DFT results

| Formula | Symmetry | Functional | Lowest optical phonon at the zone centre (negative if imaginary) [cm⁻¹] |
|---|---|---|---|
| La2NiGa6 | Fm-3m, no. 225 | PBEsol | 83.19 |
| Ru2NiCu5 | P3m1, no. 156 | PBEsol | 44.22 |
| Mg3ZrCu4 | R-3m, no. 166 | MACE-MPA-0 (machine-learned potential) | 80.64 |
| Ru2Ir2CuAl3 | R-3m | PET-OMAD-S (machine-learned potential) | 112.1 |
| Sr4Te3 | R-3m, no. 166 | PBEsol | 38.35 |
| Mg2Cd3Se2Te3 | Cm, no. 8 | PET-MAD-S 1.6 (machine-learned potential) | 32.18 |
| MgPt5Ag2 | I4/mmm, no. 139 | PET-MAD-S 1.6 (machine-learned potential) | 65.94 |
| CaNiO3 | I4/mcm, no. 140 | CHGNet 0.3.0 (machine-learned potential) | -133.9 |
| In3BAs2Sb2 | Cm, no. 8 | MACE-MPA-0+D3(BJ) (machine-learned potential) | 37.66 |
| FeBi2HfO6 | P21/c, no. 14 | PBEsol | 52.38 |
| RhPdBi4 | P4/mmm | PBEsol | 50.33 |
| TaS2H | R3m, no. 160 | MACE-MPA-0+D3(BJ) (machine-learned potential) | 239.6 |
| Zr3Ta2C5 | C2/m, no. 12 | PBEsol | 126.5 |
| NiCuAl3 | R3m, no. 160 | SevenNet-0 (machine-learned potential) | 73.35 |
| Sc2BiSbTe6 | Cm, no. 8 | PET-OMAD-S+D3(BJ) (machine-learned potential) | 38.76 |
| Hf3S2SeTe3 | P31m, no. 157 | optB88-vdW | 57.29 |